DFT results

| crystal | system | method | remark | result |
|---|---|---|---|---|
| InGaZnO4 (amorphous) | O atom (bonded to 1 In, 1 Ga and 1 Zn; 2.51 Å from the defect) at an O vacancy holding one H (charge -1; as H on metal; the missing O was bonded to 2 In, 1 Ga and 1 Zn; nearest metals Zn at 1.6 Å, Ga at 2.2 Å, In at 2.4 Å, Ga at 3.1 Å and In at 3.3 Å) | LAK on r2SCAN geometries | such values missed their lab check; a learned potential made the glass; metals trap two of the electrons, and in HSE06 such forms are almost never as stable as charge +1 | quadrupole coupling C_Q of ¹⁷O 2.54 MHz |
| Si(110), with one H on each top Si atom | etch step (*Si)(*SiH)2SiF + HF(g) + HF(g) → (*SiH)2SiF2 + *SiH + HF(g) (HF breaking the Si-Si back bond, with a second HF as the proton's relay), 1.25 nm² cell | transition-state theory on r2SCAN+rVV10 | this method missed its lab check on barriers | log10 of the rate constant of crossing the barrier in s⁻¹ (from the adsorbed state, 25 °C) -17.1; log10 of the rate constant of crossing the barrier in s⁻¹ (from the adsorbed state, 250 °C) -4.3; log10 of the rate constant of crossing the barrier in s⁻¹ (from the adsorbed state, 600 °C) 2.5 |